1. Y5ScSb6 in C2/m, Sb-site Te (Te_Sb) (site 2 of 2), 1 in 18: DFT-HSE06 electronic DOS in a window of about ±0.4 eV centered on the Fermi energy 0.134 states/eV per atom
2. Y2IrPd3Ga4 in P-4m2, neutral Pd vacancy (4-fold site), 30-atom cell: DFT-HSE06 electronic DOS in a window of about ±0.4 eV centered on the Fermi energy 0.447 states/eV per atom
3. Ru3CoNi2Al6 in Amm2, neutral Al monovacancy (V_Al) (next to 6 Al, 2 Co, 4 Ni and 2 Ru), 24-atom cell: DFT-r2SCAN electronic DOS in a window of about ±0.4 eV centered on the Fermi energy 0.601 states/eV per atom
4. TiNb2Al2 in P4/mbm, Ti-site Hf (Hf_Ti), 1 in 6: DFT-PBEsol electronic DOS in a window of about ±0.4 eV centered on the Fermi energy 0.750 states/eV per atom
5. W3MoCu2Al10 in P4/mmm, neutral W vacancy (next to 8 Al and 4 Cu), 32-atom cell: N12 electronic DOS in a window of about ±0.4 eV centered on the Fermi energy 0.266 states/eV per atom
6. RhPt9Ni2 in P4/mmm, Ni-site Mn (Mn_Ni), 1 in 8: MS1 electronic DOS in a window of about ±0.4 eV centered on the Fermi energy 1.138 states/eV per atom, spin polarisation of the electronic states near the Fermi level -13.74 %, cell spin magnetic moment 20.68 μB, largest single-site spin moment (m_max) 3.981 μB
7. G-phase Ti6Co7Al16, Co-site Mn (Mn_Co) (site 1 of 2), 1 in 7: rMS-RPBEl electronic DOS in a window of about ±0.4 eV centered on the Fermi energy 0.699 states/eV per atom, spin polarisation of the electronic states near the Fermi level -21.29 %, cell spin magnetic moment 4.641 μB, largest single-site spin moment (m_max) 1.639 μB
8. Ba2Au4In3Sb in C222, In-site Pb (Pb_In) (5-fold site), 1 in 9: r2SCAN+rVV10 electronic DOS in a window of about ±0.4 eV centered on the Fermi energy 0.498 states/eV per atom
9. SrMgZnGa2 in I-4m2, Ga-site Al (Al_Ga), 10% Al: DFT-r2SCAN electronic DOS in a window of about ±0.4 eV centered on the Fermi energy 0.398 states/eV per atom
10. BaCaZnIn in F-43m, neutral Zn vacancy, 32-atom cell: optB88-vdW electronic DOS in a window of about ±0.4 eV centered on the Fermi energy 0.768 states/eV per atom
11. TaWRu6 in P4/mmm, neutral Ta monovacancy (V_Ta), 32-atom cell: DFT-PBEsol electronic DOS in a window of about ±0.4 eV centered on the Fermi energy 1.128 states/eV per atom
12. SrMoNiP2 in I-4m2, neutral C interstitial defect (C_i), 25-atom cell: TM electronic DOS in a window of about ±0.4 eV centered on the Fermi energy 0.476 states/eV per atom
13. BaNb5O8 in P4/m, neutral Ar interstitial defect (Ar_i), 28-atom cell: HISS electronic DOS in a window of about ±0.4 eV centered on the Fermi energy 0.126 states/eV per atom
14. L12 FePd3 in Pm-3m, Fe-site Au (Au_Fe), 1 in 8: DFT-PBEsol electronic DOS in a window of about ±0.4 eV centered on the Fermi energy 0.944 states/eV per atom, spin polarisation of the electronic states near the Fermi level -40.52 %, cell spin magnetic moment 29.78 μB, largest single-site spin moment (m_max) 3.327 μB
15. TiSn3S4Te4 in C2/m, neutral native Te interstitial (Te_i), 36-atom cell: r2SCAN+D3(BJ) electronic DOS in a window of about ±0.4 eV centered on the Fermi energy 0.382 states/eV per atom
16. WGe2 in I4/mmm, W-site Re (Re_W), 1 in 9: DFT-PBEsol electronic DOS in a window of about ±0.4 eV centered on the Fermi energy 0.260 states/eV per atom
17. Hf5NbN6 in R32, Hf-site Sn (Sn_Hf) (site 2 of 2), 10% Sn: DFT-PBEsol electronic DOS in a window of about ±0.4 eV centered on the Fermi energy 0.320 states/eV per atom
18. EuNiGe3 in I4mm: DFT-PBEsol electronic DOS in a window of about ±0.4 eV centered on the Fermi energy 1.119 states/eV per atom, spin polarisation of the electronic states near the Fermi level 72.48 %, largest single-site spin moment (m_max) 6.705 μB
19. Ti3Cu2O in P4132: DFT-PBEsol electronic DOS in a window of about ±0.4 eV centered on the Fermi energy 0.921 states/eV per atom, VRH shear modulus G 90.99 GPa, isotropic Young's modulus in the Voigt–Reuss–Hill (VRH) scheme 233.1 GPa, elastic modulus C11 274.6 GPa, elastic modulus C12 128.7 GPa, elastic modulus C44 105.5 GPa
20. Ta2V3Rh in P63/mmc: HISS electronic DOS in a window of about ±0.4 eV centered on the Fermi energy 0.612 states/eV per atom
21. fcc Cu, Mo substitutional (Mo_Cu), 1 in 27: WC electronic DOS in a window of about ±0.4 eV centered on the Fermi energy 0.483 states/eV per atom, spin polarisation of the electronic states near the Fermi level -0.18 %, largest single-site spin moment (m_max) 0.458 μB
22. Mg5Ta3N8 in R-3m, neutral Mg monovacancy (V_Mg) (site 2 of 3), 32-atom cell: r2SCAN+D3(BJ)-ATM electronic DOS in a window of about ±0.4 eV centered on the Fermi energy 0.001 states/eV per atom
23. Ca2MnIr4P3 in P-4m2: DFT-PBEsol (remark: not the ground state) electronic DOS in a window of about ±0.4 eV centered on the Fermi energy 0.534 states/eV per atom, spin polarisation of the electronic states near the Fermi level -6.59 %, VRH shear modulus G 71.96 GPa, isotropic Young's modulus in the Voigt–Reuss–Hill (VRH) scheme 190.7 GPa, elastic modulus C11 255.8 GPa, elastic modulus C12 149.6 GPa
24. Sc2Pd2Pb in P4/mbm, Pb-site In (In_Pb), 1 in 6: mBEEF electronic DOS in a window of about ±0.4 eV centered on the Fermi energy 0.525 states/eV per atom